First-principles data

Rh2Cr, film with its surfaces parallel to the (10-10) planes, ≈12 Å thick, Rh → Ru substitution at the outermost Rh sites / PBEsol / workfunction: 4.93 eV
ordered Ge0.5Si0.5O2 in Pmmm, orthorhombic, V_O^0 (next to 3 Si), 48-atom supercell / DD-RSH-CAM / calculated widest DOS gap near the Fermi level E_F: 4.551 eV / calculated energy separation between the highest filled and lowest empty states: 4.551 eV
Zn2NiPt6 (010) surface in Fmmm, orthorhombic, 11.2 Å slab / HSE06 (remark: doubtful: it includes the strain energy of another functional's geometry) / surface energy σ: 1.19 J m-2
Sn2HfS4Se2 in C2/m, monoclinic, freestanding sheet, 1-layer-thick film / BEEF-vdW / cleavage energy E_cl: 0.20 J m-2
NiPt2Y3 (110) surface in P4/mmm, tetragonal, 12.1 Å slab / PBEsol / surface energy σ: 1.16 J m-2
Na3GaF6 (sodium hexafluorogallate) in R-3, rhombohedral, Zn_Ga, 1 in every 4 substituted / r2SCAN / energy of substitution: 4.53 eV
Ca3Ba3As2P4 in P-62m, hexagonal, Sb_As, 1 in every 6 substituted / MACE-MPA-0 (machine-learned potential) / energy of substitution: 0.37 eV
GdScCu8Ga2 in P-4m2 / HSE06 / highest spin moment of any atom: 6.907 μ_B
ZnCu2I4 in P-42m, tetragonal, Cu_i^0, pure-element reservoirs, 28-atom supercell / r2SCAN / E_f: 2.28 eV
RuLaMg in P31m, trigonal / BEEF-vdW / density of states within about 0.4 eV of the Fermi energy: 0.597 states/eV per atom
ordered CuZn0.5Cd0.5GaS3 in P1, triclinic / HSEsol / electron effective mass: 0.19 m_e
Ga4Pd3IrY2 in P-4m2, tetragonal, Zn_Ga (site 2 of 3), 1 in every 12 substituted / BLYP / density of states within about 0.4 eV of the Fermi energy: 0.559 states/eV per atom
HfRh2Zn in P4/mmm, neutral Rh vacancy, 32-atom cell / r2SCAN / density of states within about 0.4 eV of the Fermi energy: 0.307 states/eV per atom
RhTi2Si2 (001) surface in C2/m, monoclinic, 7.9 Å slab / vdW-DF2 / density of states within about 0.2 eV of the Fermi energy: 1.046 states/eV per atom
ZnSiO3 (zinc metasilicate) in Ibam, orthorhombic / HSE06 / calculated widest DOS gap near the Fermi level E_F: 5.381 eV / calculated energy separation between the highest filled and lowest empty states: 5.381 eV
Al2GeO5 (001) surface in Cmcm, orthorhombic, 14.2 Å slab / PBEsol+D3 / calculated band-gap energy: 3.52 eV